First-principles data

| Formula | System | Functional | Remark | Result |
|---|---|---|---|---|
| the reaction Ru(CO)5* → Ru(CO)4* + CO* on Ru(0001) precovered with 7.5 CO per nm² | 1.59 nm² cell | harmonic transition-state theory on rev-vdW-DF2 | this method missed its lab check on clean surfaces' barriers; a ligand is bound by another atom than usual; an adsorbed state may be short-lived; the saddle has no imaginary mode on a rigid slab; may be too fast, as any rise to the separated fragments isn't counted | decadic logarithm of the forward rate coefficient in s⁻¹ at 200 °C 10.1; decadic logarithm of the forward rate coefficient in s⁻¹ at 300 °C 10.8; decadic logarithm of the forward rate coefficient in s⁻¹ at 400 °C 11.2 |
| reaction WOF4* + Si* → WOF3* + SiF* on Si-terminated tetragonal WSi2(112) precovered with 12.9 O per nm² | supercell area of 1.24 nm² | harmonic transition-state theory on rev-vdW-DF2 | this method missed its lab check on clean surfaces' barriers; the surface itself rearranges; it may split as it lands; the layer rearranges into a higher form than its reference, and a lower one may exist; the barrier may be too high, as the path starts above the reactants' lowest state; may include a further rebuilding of the surface | log10 of the forward rate coefficient in s⁻¹ per surface site at 200 °C, for unit coverages of the reactants -15.4; log10 of the forward rate coefficient in s⁻¹ per surface site at 300 °C, for unit coverages of the reactants -10.4; log10 of the forward rate coefficient in s⁻¹ per surface site at 400 °C, for unit coverages of the reactants -7.0 |
| reaction ZrCpCl3* + SiH3* → ZrCpCl2* + SiH3Cl* on Si-terminated ZrSi2(021) (axes c < a < b) | - | harmonic transition-state theory on optB88-vdW//rev-vdW-DF2 | the same calculation in rev-vdW-DF2 missed its lab check on barriers | log10 of the forward rate coefficient in s⁻¹ per surface site at 200 °C, for unit coverages of the reactants 0.3; log10 of the forward rate coefficient in s⁻¹ per surface site at 300 °C, for unit coverages of the reactants 2.4; log10 of the forward rate coefficient in s⁻¹ per surface site at 400 °C, for unit coverages of the reactants 3.9; log10 of the backward rate constant in site⁻¹ s⁻¹ at 300 °C and unit coverages 7.1 |
| reaction Ni(CH2CHCH2)(Cp)* → Ni(cyclo[CCHCHCHCH])(CH2CHCH2)* + H* on Ni-terminated δ-Ni2Si(100) (axes b < a < c) precovered with 5.7 CH3 per nm² | supercell area of 1.05 nm² | harmonic transition-state theory on optB88-vdW//rev-vdW-DF2 | the same calculation in rev-vdW-DF2 missed its lab check on clean surfaces' barriers; the layer rearranges into a higher form than its reference, and a lower one may exist; the barrier may be too low, as DFT didn't follow the whole path; may be too fast, as any rise to the separated fragments isn't counted | decadic logarithm of the forward rate coefficient in s⁻¹ at 200 °C 7.7; decadic logarithm of the forward rate coefficient in s⁻¹ at 300 °C 8.5; decadic logarithm of the forward rate coefficient in s⁻¹ at 400 °C 9.1 |
| the reaction NH3* → NH2* + H* on Mo(110) precovered with 1.7 acac per nm² | 1.75 nm² cell, acac: acetylacetonate | harmonic transition-state theory on RPBE//rev-vdW-DF2 | the search may have missed a lower arrangement of the layer | decadic logarithm of the forward rate coefficient in s⁻¹ at 200 °C 4.5; decadic logarithm of the forward rate coefficient in s⁻¹ at 300 °C 5.9; decadic logarithm of the forward rate coefficient in s⁻¹ at 400 °C 6.9; log10 of the backward rate constant in site⁻¹ s⁻¹ at 300 °C and unit coverages -2.8 |
| reaction Ir(C2H4)2(Cp)* → Ir(cyclo[CCHCHCHCH])(C2H4)2* + H* on Ir(211) precovered with 5.5 H per nm² | supercell area of 1.82 nm² | harmonic transition-state theory on optB88-vdW//rev-vdW-DF2 | the same calculation in rev-vdW-DF2 missed its lab check on clean surfaces' barriers; an adsorbate's ring lies on the surface, and has nearly left its metal; the barrier may be far too high, as the path may not begin at the reactant's lowest pose; may be too fast, as any rise to the separated fragments isn't counted | decadic logarithm of the forward rate coefficient in s⁻¹ at 200 °C 1.2; decadic logarithm of the forward rate coefficient in s⁻¹ at 300 °C 3.2; decadic logarithm of the forward rate coefficient in s⁻¹ at 400 °C 4.5 |
| step RhCl(CO)$_2$* + B* → Rh(CO)$_2$* + BCl* on Rh(211) with a preadsorbed B coverage of 10.3 nm⁻² | supercell area of 1.07 nm² | harmonic transition-state theory on r²SCAN+rVV10//rev-vdW-DF2 | the same calculation in rev-vdW-DF2 missed its lab check on clean surfaces' barriers; it may split as it lands; the surface itself rearranges; the slab's lower magnetic state isn't used; may be too fast, as any rise to the separated fragments isn't counted | log10 of the forward rate coefficient in s⁻¹ per surface site at 200 °C, for unit coverages of the reactants 1.7; log10 of the forward rate coefficient in s⁻¹ per surface site at 300 °C, for unit coverages of the reactants 3.8; log10 of the forward rate coefficient in s⁻¹ per surface site at 400 °C, for unit coverages of the reactants 5.2 |
| reaction HfCp2Cl2* + Si* → HfCp2Cl* + SiCl* on Si-terminated HfSi(210) (axes b < c < a) | - | harmonic transition-state theory on optB88-vdW//rev-vdW-DF2 | the same calculation in rev-vdW-DF2 missed its lab check on barriers; only an estimate, as no saddle converged | log10 of the forward rate coefficient in s⁻¹ per surface site at 200 °C, for unit coverages of the reactants 5.7; log10 of the forward rate coefficient in s⁻¹ per surface site at 300 °C, for unit coverages of the reactants 6.8; log10 of the forward rate coefficient in s⁻¹ per surface site at 400 °C, for unit coverages of the reactants 7.6; log10 of the backward rate constant in site⁻¹ s⁻¹ at 300 °C and unit coverages 11.4 |
| Ru(C2H5)F4* + H* → RuF4* + C2H6* step on the (110) surface of RuAl with mixed Al/Ru termination | - | harmonic transition-state theory on optB88-vdW//rev-vdW-DF2 | the same calculation in rev-vdW-DF2 missed its lab check on barriers; only an estimate, as no saddle converged | log10 of the forward rate coefficient in s⁻¹ per surface site at 200 °C, for unit coverages of the reactants -6.4; log10 of the forward rate coefficient in s⁻¹ per surface site at 300 °C, for unit coverages of the reactants -2.8; log10 of the forward rate coefficient in s⁻¹ per surface site at 400 °C, for unit coverages of the reactants -0.3; log10 of the backward rate constant in site⁻¹ s⁻¹ at 300 °C and unit coverages -5.1 |
| the reaction Al(C2H5)2(Cp)* → Al(C2H5)(Cp)* + C2H5* on Al/Cu-terminated θ-CuAl2(101) | - | harmonic transition-state theory on optB88-vdW//rev-vdW-DF2 | the same calculation in rev-vdW-DF2 missed its lab check on barriers | decadic logarithm of the forward rate coefficient in s⁻¹ at 200 °C 6.8; decadic logarithm of the forward rate coefficient in s⁻¹ at 300 °C 7.7; decadic logarithm of the forward rate coefficient in s⁻¹ at 400 °C 8.3; log10 of the backward rate constant in site⁻¹ s⁻¹ at 300 °C and unit coverages 6.8; log10 of the fraction of gas-phase collisions with the surface that lead to reaction at 300 °C 0.0 |
| reaction Sc(CH3C(O)CHC(CH2)O)(acac)* → Sc(acac)* + CH3C(O)CHC(CH2)O* on Sc/Si-terminated ScSi(010) (axes c < a < b) | acac: acetylacetonate | harmonic transition-state theory on rev-vdW-DF2 | this method missed its lab check on barriers; only an estimate, as no saddle converged | decadic logarithm of the forward rate coefficient in s⁻¹ at 200 °C -10.4; decadic logarithm of the forward rate coefficient in s⁻¹ at 300 °C -6.4; decadic logarithm of the forward rate coefficient in s⁻¹ at 400 °C -3.6; log10 of the backward rate constant in site⁻¹ s⁻¹ at 300 °C and unit coverages 8.3 |
| the reaction Mo(NH2)(PF3)5* → Mo(NH2)(PF3)4* + PF3* on Mo/N-terminated β-Mo2N(001) | - | harmonic transition-state theory on optB88-vdW//rev-vdW-DF2 | the same calculation in rev-vdW-DF2 missed its lab check on barriers | decadic logarithm of the forward rate coefficient in s⁻¹ at 200 °C 5.4; decadic logarithm of the forward rate coefficient in s⁻¹ at 300 °C 6.7; decadic logarithm of the forward rate coefficient in s⁻¹ at 400 °C 7.6; log10 of the backward rate constant in site⁻¹ s⁻¹ at 300 °C and unit coverages -13.4 |
| reaction Ti(CH3CH(CH3)O)* + H* → Ti* + CH3CH(CH3)OH* on Si/Ti-terminated C54-TiSi2(131) (axes a < b < c) | - | harmonic transition-state theory on optB88-vdW//rev-vdW-DF2 | the same calculation in rev-vdW-DF2 missed its lab check on barriers; the saddle is only one stage's, and another may be higher; DFT didn't follow the whole path | log10 of the forward rate coefficient in s⁻¹ per surface site at 200 °C, for unit coverages of the reactants -13.0; log10 of the forward rate coefficient in s⁻¹ per surface site at 300 °C, for unit coverages of the reactants -8.3; log10 of the forward rate coefficient in s⁻¹ per surface site at 400 °C, for unit coverages of the reactants -5.1; log10 of the backward rate constant in site⁻¹ s⁻¹ at 300 °C and unit coverages 4.2 |
| the reaction Si2H6* → SiH3SiH2* + H* on Ni/Si-terminated NiSi(111) precovered with 1.7 CH2CHCH2 per nm² | 1.16 nm² cell | harmonic transition-state theory on rev-vdW-DF2 | this method missed its lab check on clean surfaces' barriers; an adsorbed state may be short-lived; it may split as it lands | decadic logarithm of the forward rate coefficient in s⁻¹ at 200 °C 11.3; decadic logarithm of the forward rate coefficient in s⁻¹ at 300 °C 11.3; decadic logarithm of the forward rate coefficient in s⁻¹ at 400 °C 11.3 |
| Si$_2$H$_6$* + Cl* → SiH$_3$SiH$_2$* + HCl* on Si-terminated tetragonal MoSi$_2$(112) at a precoverage of 8.1 Cl/nm² | supercell area of 1.24 nm² | harmonic transition-state theory on optB88-vdW//rev-vdW-DF2 | the same calculation in rev-vdW-DF2 missed its lab check on clean surfaces' barriers; the surface itself rearranges; the layer has a lower arrangement that the search missed; the barrier may be too high, as the path starts above the reactants' lowest state; the layer rearranges into a higher form than its reference, and a lower one may exist; may include a further rebuilding of the surface | log10 of the forward rate coefficient in s⁻¹ per surface site at 200 °C, for unit coverages of the reactants -9.5; log10 of the forward rate coefficient in s⁻¹ per surface site at 300 °C, for unit coverages of the reactants -5.7; log10 of the forward rate coefficient in s⁻¹ per surface site at 400 °C, for unit coverages of the reactants -3.0 |
| reaction Al(dmap)(CH3)* → Al(dmap)* + CH3* on Al/Ni-terminated NiAl(110) precovered with 3.2 Al(CH3) per nm² | 0.94 nm² cell, dmap: 1-dimethylamino-2-propoxide | harmonic transition-state theory on optB88-vdW//rev-vdW-DF2 | the same calculation in rev-vdW-DF2 missed its lab check on clean surfaces' barriers | decadic logarithm of the forward rate coefficient in s⁻¹ at 200 °C 1.3; decadic logarithm of the forward rate coefficient in s⁻¹ at 300 °C 3.4; decadic logarithm of the forward rate coefficient in s⁻¹ at 400 °C 4.8; log10 of the backward rate constant in site⁻¹ s⁻¹ at 300 °C and unit coverages 9.3 |